compound & symmetry & case & theory & result & experiment \\
\hline
FrFe2Cl7 & Cm, no. 8 & - & r²SCAN+U & density 3.08 g/cm³; energy above competing phases 21 meV/atom & - \\
Cr2MoO6 & Pbcn & - & r2SCAN & density 5.33 g/cm³; energy above competing phases 53 meV/atom; cohesive energy 5.53 eV/atom & - \\
Cu2ZnGe2 & P-3m1 & - & r2SCAN & density 7.31 g/cm³; energy above competing phases 206 meV/atom; cohesive energy 3.25 eV/atom; states at Fermi level 0.31 per eV per atom & - \\
ZrMoMn & Imma & no spin & r2SCAN & density 8.29 g/cm³; cohesive energy 4.81 eV/atom; states at Fermi level 0.855 per eV per atom & - \\
Co2ZrO4 & I4_1/a, no. 88 & - & r2SCAN & density 6.22 g/cm³; energy above competing phases 178 meV/atom; cohesive energy 5.89 eV/atom & - \\
Ba2Fe2Zn2As3P & P4mm, no. 99 & - & r2SCAN & density 5.92 g/cm³; energy above competing phases 19 meV/atom; cohesive energy 3.61 eV/atom; states at Fermi level 0.04 per eV per atom & - \\
Li23(O2)24 & C2/m, no. 12 & - & r2SCAN & density 2.34 g/cm³; energy above competing phases 60 meV/atom; cohesive energy 3.35 eV/atom & - \\
GeSb2Se6 & P2_1/c, no. 14 & without spin polarization & r²SCAN+rVV10 & density 4.48 g/cm³; cohesive energy 3.05 eV/atom & - \\
Sr2ZnSiS5 & P2_1/c, no. 14 & - & r2SCAN & density 3.37 g/cm³; energy above competing phases 50 meV/atom; cohesive energy 4.31 eV/atom & - \\
CuPtSe2 & C2/m, no. 12 & - & r²SCAN+rVV10 & density 9.07 g/cm³; energy above competing phases 130 meV/atom; cohesive energy 4.12 eV/atom; states at Fermi level 0.24 per eV per atom & - \\
HfNbCu2 & Pccm, no. 49 & without spin polarization & r2SCAN & density 10.55 g/cm³; cohesive energy 5.24 eV/atom; states at Fermi level 0.684 per eV per atom & - \\
TaMnRu2 & Fm-3m, no. 225 & - & r2SCAN & density 12.32 g/cm³; energy above competing phases -44 meV/atom; cohesive energy 6.32 eV/atom; states at Fermi level 0.81 per eV per atom & - \\
Mg3B2N4 & Ccce & - & r2SCAN & density 1.93 g/cm³; energy above competing phases 44 meV/atom; cohesive energy 5.16 eV/atom & - \\
Co5Si3 & I4/mcm, no. 140 & - & r2SCAN & density 7.25 g/cm³; energy above competing phases 68 meV/atom; cohesive energy 5.00 eV/atom; states at Fermi level 0.31 per eV per atom & - \\
Mg2SiO4 (magnesium orthosilicate) & I4/mmm, no. 139 & - & r2SCAN & density 3.67 g/cm³; energy above competing phases 386 meV/atom; cohesive energy 5.47 eV/atom & Mg2SiO4 (forsterite, Pnma): density 3.22 g/cm³ (specific gravity) \\
Fe6CN3 & R3, no. 146 & without spin polarization & r2SCAN & density 7.59 g/cm³; cohesive energy 4.61 eV/atom; states at Fermi level 1.389 per eV per atom & - \\
Nb5Pd & Cmmm & - & r2SCAN & density 9.07 g/cm³; energy above competing phases 35 meV/atom; cohesive energy 6.14 eV/atom; states at Fermi level 0.79 per eV per atom & - \\
RaMn2N2 & I-4m2, no. 119 & - & r2SCAN & density 7.44 g/cm³; energy above competing phases 179 meV/atom; cohesive energy 3.93 eV/atom; states at Fermi level 0.15 per eV per atom & - \\
Mn7SnO12 & Pa-3, no. 205 & - & r²SCAN+U & density 5.21 g/cm³; energy above competing phases 24 meV/atom; states at Fermi level 0.20 per eV per atom & - \\
Li2AgF6 & P2_1/c, no. 14 & - & r2SCAN & density 3.77 g/cm³; energy above competing phases 13 meV/atom; cohesive energy 3.22 eV/atom & - \\
scheelite-type scandium vanadate & - & - & r2SCAN & density 4.25 g/cm³; energy above competing phases 24 meV/atom; cohesive energy 6.46 eV/atom & ScVO4 (I41/amd): density 3600 kg/m³ \\
Pt2Sn & I4/mmm & - & r²SCAN+rVV10 & density 14.79 g/cm³; cohesive energy 5.63 eV/atom; states at Fermi level 0.33 per eV per atom & - \\
AlTiTaN4 & Imma & - & r2SCAN & density 6.77 g/cm³; energy above competing phases 86 meV/atom; cohesive energy 6.49 eV/atom & - \\
Co2Ga3 & P4 & - & r2SCAN & density 7.87 g/cm³; energy above competing phases 127 meV/atom; cohesive energy 3.67 eV/atom; states at Fermi level 0.47 per eV per atom & - \\
BeSb2 & P42/ncm & - & r²SCAN+rVV10 & density 5.17 g/cm³; cohesive energy 3.06 eV/atom & - \\
GaMo2O6 & P4_2/mnm, no. 136 & - & r2SCAN & density 6.24 g/cm³; energy above competing phases 39 meV/atom; cohesive energy 5.53 eV/atom; states at Fermi level 0.07 per eV per atom & - \\
KP3I4 & P2_1/c, no. 14 & - & r²SCAN+rVV10 & density 3.68 g/cm³; energy above competing phases 52 meV/atom; cohesive energy 2.58 eV/atom & - \\
Mn2HfSe4 & P2/m, no. 10 & - & r²SCAN+rVV10 & density 6.57 g/cm³; energy above competing phases 37 meV/atom; cohesive energy 4.65 eV/atom & - \\
BiNi2TiO6 & R-3, no. 148 & - & r²SCAN+U+rVV10 & density 6.70 g/cm³; energy above competing phases 80 meV/atom & - \\
Mo4Ir5Ge & Pmc2_1, no. 26 & - & r2SCAN & density 15.66 g/cm³; energy above competing phases 50 meV/atom; cohesive energy 6.50 eV/atom; states at Fermi level 0.48 per eV per atom & - \\
dhcp La & P63/mmc & - & r2SCAN & density 6.19 g/cm³; energy above competing phases 0 meV/atom; cohesive energy 3.93 eV/atom; states at Fermi level 1.63 per eV per atom & density 6.17 g/cm³ (α, 300 K), cohesive energy 431 kJ/mol (atomisation enthalpy) \\
FeGeTe3 & R-3, no. 148 & - & r²SCAN+rVV10 & density 6.20 g/cm³; energy above competing phases 66 meV/atom; cohesive energy 3.32 eV/atom; states at Fermi level 0.51 per eV per atom & - \\